Simulation summary

At the DFT (PBEsol) level, Si on the Ga site in gallium(III) arsenide in #36 (under +1% of biaxial strain in the (10-10) plane, 1 in 16) shows an a of 4.028 Å, a lattice parameter b of 6.864 Å, a lattice constant c of 6.640 Å, an average distance from the dopant site to its 4 nearest neighbors of 2.405 Å and a ΔV_atom/V_atom of -0.076 %.

According to SevenNet-l3i5 (machine-learned potential), ScGaN2 in P4/mmm has a cell volume per atom of 11 Å3/atom.